Y₄HfRu (#123) | DFT (PBEsol) | bulk modulus 53 GPa